Relaxed structures from a DFT study of I2 adsorbed on Si-terminated MnP-type RhSi(011) (axes b < a < c) precovered with 8.8 Cl per nm²

They can include metastable forms and reference structures, such as a clean host or a free molecule. Learned potentials proposed many of the starting structures, and made any amorphous part.

A slab (Cl14I2Rh48Si48), relaxed in rev-vdW-DF2 with the first 48 atoms held:
112
Lattice="13.2151 0 0 -5.5688 11.9845 0 0 0 25" pbc="T T F"
Si 12.645 1.027 6
Si 5.431 1.414 6
Si 7.949 4.023 6
Si 0.735 4.41 6
Si 3.253 7.019 6
Si 9.255 7.406 6
Si -1.443 10.016 6
Si 4.559 10.403 6
Rh 10.353 0.718 6.726
Rh 1.421 2.201 6.726
Rh 5.657 3.714 6.726
Rh 9.94 5.197 6.726
Rh 0.961 6.71 6.726
Rh 5.244 8.194 6.726
Rh -3.735 9.707 6.726
Rh 0.548 11.19 6.726
Rh 3.475 0.243 6.992
Rh 7.711 1.756 6.992
Rh -1.221 3.239 6.992
Rh 3.015 4.752 6.992
Rh 7.298 6.235 6.992
Rh -1.681 7.748 6.992
Rh 2.602 9.231 6.992
Rh 6.838 10.744 6.992
Si 3.701 2.543 7.718
Si 9.702 2.93 7.718
Si -0.995 5.539 7.718
Si 5.006 5.926 7.718
Si 7.524 8.535 7.718
Si 0.31 8.922 7.718
Si 2.828 11.531 7.718
Si -4.386 11.918 7.718
Si 0.161 2.173 8.795
Si 6.162 2.559 8.795
Si 8.68 5.169 8.795
Si 1.466 5.556 8.795
Si 3.984 8.165 8.795
Si -3.23 8.552 8.795
Si -0.712 11.161 8.795
Si 5.289 11.548 8.795
Rh 6.848 0.35 9.521
Rh 11.084 1.863 9.521
Rh 2.152 3.346 9.521
Rh 6.388 4.859 9.521
Rh -2.544 6.343 9.521
Rh 1.692 7.856 9.521
Rh 5.975 9.339 9.521
Rh -3.004 10.852 9.521
Rh -0.448 4.416 9.744
Rh 4.236 1.409 9.8
Rh 8.446 2.942 9.778
Rh 3.752 5.928 9.786
Rh 8.06 7.397 9.782
Rh -0.943 8.929 9.79
Rh 3.361 10.393 9.787
Rh 7.565 11.91 9.755
Si 9.104 0.741 10.499
Si 1.957 1.058 10.51
Si 4.405 3.717 10.543
Si 10.483 4.065 10.478
Si -0.294 6.719 10.501
Si 5.787 7.055 10.501
Si 8.233 9.718 10.495
Si 1.084 10.071 10.516
Si 5.686 0.446 11.642
Si 11.657 0.837 11.643
Si 0.921 3.372 11.643
Si 6.921 3.752 11.625
Si 9.47 6.372 11.596
Si 2.228 6.79 11.591
Si 4.77 9.382 11.587
Si -2.44 9.789 11.595
Rh -1.394 3.14 12.194
Rh 3.368 0.081 12.325
Rh 7.688 1.564 12.322
Rh 2.911 4.582 12.297
Rh 7.159 6.067 12.286
Rh -1.779 7.564 12.284
Rh 2.471 9.07 12.289
Rh 6.765 10.569 12.254
Rh 0.712 1.115 12.441
Rh 4.141 11.568 12.441
Rh 9.206 4.141 12.474
Rh 0.291 5.604 12.469
Rh 4.512 7.14 12.462
Rh 8.825 8.59 12.463
Rh -0.168 10.136 12.488
Rh 4.983 2.627 12.571
Si 9.94 1.966 13.312
Si 2.695 2.236 13.331
Si 0.412 7.95 13.333
Si 6.597 8.219 13.323
Si -4.256 10.914 13.296
Si 1.919 11.239 13.349
Si 5.091 4.974 13.365
Si -1.914 5.178 13.353
Cl 5.527 10.935 14.341
Cl 1.673 5.012 14.374
Cl 8.049 5.136 14.38
Cl -3.015 7.938 14.372
Cl 3.353 8.107 14.369
Cl -1.328 11.105 14.404
I 6.376 2.04 14.828
Cl 10.11 1.904 15.372
Cl 2.471 2.143 15.377
Cl -1.844 5.109 15.411
Cl 4.922 5.131 15.423
Cl 0.297 7.954 15.392
Cl 6.661 8.137 15.383
Cl -4.427 10.978 15.35
Cl 2.064 10.995 15.408
I 5.396 1.651 17.551

A slab (Cl14I2Rh48Si48), relaxed in rev-vdW-DF2 with the first 48 atoms held:
112
Lattice="13.2151 0 0 -5.5688 11.9845 0 0 0 25" pbc="T T F"
Si 12.645 1.027 6
Si 5.431 1.414 6
Si 7.949 4.023 6
Si 0.735 4.41 6
Si 3.253 7.019 6
Si 9.255 7.406 6
Si -1.443 10.016 6
Si 4.559 10.403 6
Rh 10.353 0.718 6.726
Rh 1.421 2.201 6.726
Rh 5.657 3.714 6.726
Rh 9.94 5.197 6.726
Rh 0.961 6.71 6.726
Rh 5.244 8.194 6.726
Rh -3.735 9.707 6.726
Rh 0.548 11.19 6.726
Rh 3.475 0.243 6.992
Rh 7.711 1.756 6.992
Rh -1.221 3.239 6.992
Rh 3.015 4.752 6.992
Rh 7.298 6.235 6.992
Rh -1.681 7.748 6.992
Rh 2.602 9.231 6.992
Rh 6.838 10.744 6.992
Si 3.701 2.543 7.718
Si 9.702 2.93 7.718
Si -0.995 5.539 7.718
Si 5.006 5.926 7.718
Si 7.524 8.535 7.718
Si 0.31 8.922 7.718
Si 2.828 11.531 7.718
Si -4.386 11.918 7.718
Si 0.161 2.173 8.795
Si 6.162 2.559 8.795
Si 8.68 5.169 8.795
Si 1.466 5.556 8.795
Si 3.984 8.165 8.795
Si -3.23 8.552 8.795
Si -0.712 11.161 8.795
Si 5.289 11.548 8.795
Rh 6.848 0.35 9.521
Rh 11.084 1.863 9.521
Rh 2.152 3.346 9.521
Rh 6.388 4.859 9.521
Rh -2.544 6.343 9.521
Rh 1.692 7.856 9.521
Rh 5.975 9.339 9.521
Rh -3.004 10.852 9.521
Rh 3.375 10.404 9.742
Rh 4.237 1.409 9.793
Rh 8.451 2.941 9.772
Rh -0.463 4.404 9.79
Rh 3.742 5.916 9.758
Rh 8.059 7.399 9.793
Rh -0.948 8.931 9.793
Rh 7.575 11.925 9.78
Si 9.097 0.729 10.488
Si 1.967 1.063 10.511
Si 4.413 3.722 10.52
Si 10.472 4.065 10.513
Si -0.284 6.733 10.506
Si 5.772 7.051 10.508
Si 8.226 9.715 10.51
Si 1.094 10.069 10.486
Si 5.66 0.421 11.635
Si 11.622 0.795 11.589
Si 0.945 3.387 11.588
Si 6.937 3.758 11.614
Si 9.49 6.393 11.606
Si 2.267 6.843 11.646
Si 4.744 9.372 11.641
Si -2.457 9.783 11.601
Rh 2.43 9.147 12.207
Rh 3.342 0.087 12.313
Rh 7.654 1.553 12.275
Rh -1.353 3.074 12.292
Rh 2.928 4.592 12.263
Rh 7.18 6.063 12.302
Rh -1.749 7.572 12.318
Rh 6.751 10.562 12.273
Rh 0.301 5.576 12.44
Rh 0.685 1.136 12.465
Rh 4.982 2.62 12.54
Rh 9.222 4.135 12.491
Rh 4.545 7.134 12.453
Rh 8.825 8.595 12.485
Rh -0.192 10.135 12.47
Rh 4.134 11.603 12.464
Si 2.738 2.23 13.347
Si 5.123 4.948 13.306
Si -1.912 5.235 13.337
Si 0.529 7.967 13.299
Si 6.564 8.226 13.327
Si -4.284 10.939 13.337
Si 1.908 11.213 13.349
Si 9.806 1.947 13.356
Cl 1.68 4.979 14.341
Cl -0.484 2.104 14.368
Cl 8.047 5.147 14.394
Cl -2.989 7.973 14.396
Cl 5.503 10.932 14.361
Cl -1.329 11.086 14.393
I 6.352 2.023 14.805
Cl 4.858 5.236 15.339
Cl 9.776 1.936 15.427
Cl 2.66 2.15 15.402
Cl -1.844 5.144 15.396
Cl 0.596 7.902 15.358
Cl 6.583 8.147 15.389
Cl -4.393 10.94 15.395
Cl 2.084 10.946 15.399
I 5.545 1.982 17.618

A slab (Cl14I2Rh48Si48), relaxed in rev-vdW-DF2 with the first 48 atoms held:
112
Lattice="13.2151 0 0 -5.5688 11.9845 0 0 0 25" pbc="T T F"
Si 12.645 1.027 6
Si 5.431 1.414 6
Si 7.949 4.023 6
Si 0.735 4.41 6
Si 3.253 7.019 6
Si 9.255 7.406 6
Si -1.443 10.016 6
Si 4.559 10.403 6
Rh 10.353 0.718 6.726
Rh 1.421 2.201 6.726
Rh 5.657 3.714 6.726
Rh 9.94 5.197 6.726
Rh 0.961 6.71 6.726
Rh 5.244 8.194 6.726
Rh -3.735 9.707 6.726
Rh 0.548 11.19 6.726
Rh 3.475 0.243 6.992
Rh 7.711 1.756 6.992
Rh -1.221 3.239 6.992
Rh 3.015 4.752 6.992
Rh 7.298 6.235 6.992
Rh -1.681 7.748 6.992
Rh 2.602 9.231 6.992
Rh 6.838 10.744 6.992
Si 3.701 2.543 7.718
Si 9.702 2.93 7.718
Si -0.995 5.539 7.718
Si 5.006 5.926 7.718
Si 7.524 8.535 7.718
Si 0.31 8.922 7.718
Si 2.828 11.531 7.718
Si -4.386 11.918 7.718
Si 0.161 2.173 8.795
Si 6.162 2.559 8.795
Si 8.68 5.169 8.795
Si 1.466 5.556 8.795
Si 3.984 8.165 8.795
Si -3.23 8.552 8.795
Si -0.712 11.161 8.795
Si 5.289 11.548 8.795
Rh 6.848 0.35 9.521
Rh 11.084 1.863 9.521
Rh 2.152 3.346 9.521
Rh 6.388 4.859 9.521
Rh -2.544 6.343 9.521
Rh 1.692 7.856 9.521
Rh 5.975 9.339 9.521
Rh -3.004 10.852 9.521
Rh 8.439 2.926 9.738
Rh 8.073 7.408 9.742
Rh 4.235 1.408 9.794
Rh -0.463 4.404 9.798
Rh 3.749 5.931 9.795
Rh -0.946 8.93 9.786
Rh 3.363 10.393 9.782
Rh 7.578 11.925 9.79
Si 9.102 0.734 10.481
Si 1.971 1.066 10.514
Si 4.424 3.729 10.535
Si 10.462 4.053 10.515
Si -0.303 6.723 10.51
Si 5.8 7.057 10.473
Si 8.231 9.711 10.499
Si 1.082 10.068 10.51
Si 5.656 0.429 11.632
Si 11.641 0.791 11.59
Si 0.972 3.404 11.603
Si 9.429 6.352 11.649
Si 2.224 6.783 11.597
Si 4.775 9.376 11.589
Si -2.464 9.788 11.599
Si 6.951 3.804 11.679
Rh 7.112 6.12 12.205
Rh 3.351 0.085 12.32
Rh 7.673 1.565 12.254
Rh -1.332 3.069 12.307
Rh 2.934 4.587 12.327
Rh -1.785 7.564 12.277
Rh 2.462 9.077 12.28
Rh 6.748 10.552 12.279
Rh 4.498 7.148 12.442
Rh 0.698 1.133 12.469
Rh 4.986 2.6 12.515
Rh 9.23 4.106 12.463
Rh 0.288 5.601 12.486
Rh 8.817 8.59 12.464
Rh -0.19 10.13 12.474
Rh 4.137 11.586 12.456
Si 9.843 1.917 13.32
Si 5.206 4.998 13.336
Si -1.973 5.218 13.331
Si 0.402 7.949 13.331
Si 6.61 8.17 13.343
Si -4.279 10.933 13.33
Si 1.902 11.232 13.327
Si 2.753 2.24 13.352
Cl -0.448 2.124 14.376
Cl 1.685 5.001 14.392
Cl -3.022 7.949 14.369
Cl 3.355 8.106 14.358
Cl 5.509 10.916 14.361
Cl -1.31 11.126 14.402
I 6.442 2.149 14.762
Cl 9.794 1.923 15.394
Cl 2.715 2.156 15.409
Cl -2.01 5.116 15.393
Cl 5.072 5.16 15.4
Cl 0.289 7.942 15.39
Cl 6.694 8.113 15.399
Cl -4.376 10.937 15.389
Cl 2.006 11.02 15.386
I 5.723 1.844 17.577

A slab (Cl14I2Rh48Si48), relaxed in rev-vdW-DF2 with the first 48 atoms held:
112
Lattice="13.2151 0 0 -5.5688 11.9845 0 0 0 25" pbc="T T F"
Si 12.645 1.027 6
Si 5.431 1.414 6
Si 7.949 4.023 6
Si 0.735 4.41 6
Si 3.253 7.019 6
Si 9.255 7.406 6
Si -1.443 10.016 6
Si 4.559 10.403 6
Rh 10.353 0.718 6.726
Rh 1.421 2.201 6.726
Rh 5.657 3.714 6.726
Rh 9.94 5.197 6.726
Rh 0.961 6.71 6.726
Rh 5.244 8.194 6.726
Rh -3.735 9.707 6.726
Rh 0.548 11.19 6.726
Rh 3.475 0.243 6.992
Rh 7.711 1.756 6.992
Rh -1.221 3.239 6.992
Rh 3.015 4.752 6.992
Rh 7.298 6.235 6.992
Rh -1.681 7.748 6.992
Rh 2.602 9.231 6.992
Rh 6.838 10.744 6.992
Si 3.701 2.543 7.718
Si 9.702 2.93 7.718
Si -0.995 5.539 7.718
Si 5.006 5.926 7.718
Si 7.524 8.535 7.718
Si 0.31 8.922 7.718
Si 2.828 11.531 7.718
Si -4.386 11.918 7.718
Si 0.161 2.173 8.795
Si 6.162 2.559 8.795
Si 8.68 5.169 8.795
Si 1.466 5.556 8.795
Si 3.984 8.165 8.795
Si -3.23 8.552 8.795
Si -0.712 11.161 8.795
Si 5.289 11.548 8.795
Rh 6.848 0.35 9.521
Rh 11.084 1.863 9.521
Rh 2.152 3.346 9.521
Rh 6.388 4.859 9.521
Rh -2.544 6.343 9.521
Rh 1.692 7.856 9.521
Rh 5.975 9.339 9.521
Rh -3.004 10.852 9.521
Rh 4.246 1.415 9.732
Rh -0.949 8.931 9.714
Rh 8.447 2.935 9.784
Rh -0.458 4.401 9.792
Rh 3.752 5.929 9.789
Rh 8.048 7.382 9.755
Rh 3.361 10.398 9.799
Rh 7.571 11.925 9.801
Si 9.099 0.729 10.52
Si 1.965 1.07 10.482
Si 4.404 3.714 10.514
Si 10.479 4.077 10.513
Si -0.285 6.729 10.464
Si 5.781 7.066 10.506
Si 8.238 9.71 10.512
Si 1.069 10.05 10.512
Si 5.621 0.387 11.638
Si 11.636 0.822 11.613
Si 0.952 3.386 11.604
Si 6.928 3.788 11.594
Si 9.495 6.438 11.647
Si 2.251 6.789 11.594
Si 4.797 9.415 11.608
Si -2.422 9.801 11.701
Rh 3.311 0.154 12.187
Rh -1.688 7.573 12.162
Rh 7.621 1.575 12.287
Rh -1.356 3.117 12.326
Rh 2.924 4.568 12.297
Rh 7.176 6.096 12.264
Rh 2.492 9.067 12.309
Rh 6.768 10.587 12.343
Rh 8.816 8.61 12.437
Rh 0.692 1.15 12.491
Rh 5.002 2.624 12.496
Rh 9.188 4.138 12.453
Rh 0.314 5.611 12.469
Rh 4.531 7.138 12.489
Rh -0.143 10.131 12.469
Rh 4.134 11.618 12.504
Si 9.811 1.985 13.345
Si -1.961 5.356 13.295
Si 0.393 7.931 13.311
Si 6.592 8.249 13.302
Si -4.128 10.927 13.286
Si 1.867 11.227 13.326
Si 2.784 2.191 13.354
Si 5.114 4.953 13.351
Cl 6.359 1.89 14.39
Cl -0.458 2.145 14.4
Cl 1.667 4.967 14.383
Cl 8.016 5.102 14.357
Cl 3.337 8.096 14.393
Cl 5.542 10.983 14.417
Cl -3.876 10.687 15.319
Cl 9.7 2.018 15.406
Cl 2.812 2.111 15.411
Cl 4.996 4.962 15.412
Cl -2.054 5.452 15.352
Cl 0.187 8.097 15.358
Cl 6.775 8.138 15.356
Cl 2.019 11.102 15.412
I -0.518 11.574 17.23
I 2.92 0.068 18.824

A slab (Cl14I2Rh48Si48), relaxed in rev-vdW-DF2 with the first 48 atoms held:
112
Lattice="13.2151 0 0 -5.5688 11.9845 0 0 0 25" pbc="T T F"
Si 12.645 1.027 6
Si 5.431 1.414 6
Si 7.949 4.023 6
Si 0.735 4.41 6
Si 3.253 7.019 6
Si 9.255 7.406 6
Si -1.443 10.016 6
Si 4.559 10.403 6
Rh 10.353 0.718 6.726
Rh 1.421 2.201 6.726
Rh 5.657 3.714 6.726
Rh 9.94 5.197 6.726
Rh 0.961 6.71 6.726
Rh 5.244 8.194 6.726
Rh -3.735 9.707 6.726
Rh 0.548 11.19 6.726
Rh 3.475 0.243 6.992
Rh 7.711 1.756 6.992
Rh -1.221 3.239 6.992
Rh 3.015 4.752 6.992
Rh 7.298 6.235 6.992
Rh -1.681 7.748 6.992
Rh 2.602 9.231 6.992
Rh 6.838 10.744 6.992
Si 3.701 2.543 7.718
Si 9.702 2.93 7.718
Si -0.995 5.539 7.718
Si 5.006 5.926 7.718
Si 7.524 8.535 7.718
Si 0.31 8.922 7.718
Si 2.828 11.531 7.718
Si -4.386 11.918 7.718
Si 0.161 2.173 8.795
Si 6.162 2.559 8.795
Si 8.68 5.169 8.795
Si 1.466 5.556 8.795
Si 3.984 8.165 8.795
Si -3.23 8.552 8.795
Si -0.712 11.161 8.795
Si 5.289 11.548 8.795
Rh 6.848 0.35 9.521
Rh 11.084 1.863 9.521
Rh 2.152 3.346 9.521
Rh 6.388 4.859 9.521
Rh -2.544 6.343 9.521
Rh 1.692 7.856 9.521
Rh 5.975 9.339 9.521
Rh -3.004 10.852 9.521
Rh -0.936 8.943 9.744
Rh 4.234 1.411 9.789
Rh 8.449 2.937 9.799
Rh -0.46 4.403 9.801
Rh 3.747 5.932 9.785
Rh 8.056 7.4 9.795
Rh 3.364 10.402 9.794
Rh 7.574 11.93 9.801
Si 9.101 0.732 10.524
Si 1.952 1.073 10.526
Si 4.396 3.728 10.513
Si 10.482 4.073 10.521
Si -0.299 6.73 10.483
Si 5.78 7.062 10.505
Si 8.212 9.722 10.503
Si 1.079 10.061 10.504
Si 5.668 0.401 11.59
Si 11.641 0.835 11.615
Si 0.951 3.396 11.602
Si 6.934 3.791 11.597
Si 2.218 6.789 11.592
Si 4.78 9.402 11.602
Si -2.447 9.744 11.617
Si 9.493 6.414 11.653
Rh -1.71 7.552 12.2
Rh 3.37 0.101 12.301
Rh 7.623 1.578 12.322
Rh -1.341 3.115 12.347
Rh 2.923 4.572 12.304
Rh 7.168 6.086 12.298
Rh 2.473 9.081 12.275
Rh 6.746 10.59 12.337
Rh 0.717 1.162 12.544
Rh 5.002 2.611 12.48
Rh 9.191 4.127 12.465
Rh 0.312 5.615 12.484
Rh 4.49 7.122 12.454
Rh 8.776 8.569 12.456
Rh -0.182 10.127 12.475
Rh 4.141 11.619 12.495
Si -4.196 10.915 13.137
Si 5.113 4.953 13.334
Si -1.966 5.348 13.313
Si 6.529 8.209 13.326
Si 1.91 11.225 13.334
Si 9.826 1.974 13.353
Si 2.774 2.257 13.358
Si 0.36 7.95 13.36
Cl 6.411 2.028 14.398
Cl -0.459 2.177 14.438
Cl 1.662 4.961 14.391
Cl 8.044 5.147 14.379
Cl 3.267 8.073 14.355
Cl 5.549 10.995 14.424
Cl -1.166 11.321 14.38
I -3.761 9.495 15.236
Cl 9.712 2.009 15.414
Cl 2.811 2.111 15.419
Cl 4.98 4.93 15.391
Cl -2.049 5.428 15.375
Cl 0.225 8.017 15.418
Cl 6.379 8.046 15.387
Cl 1.992 11.129 15.394
I -3.015 10.723 17.758
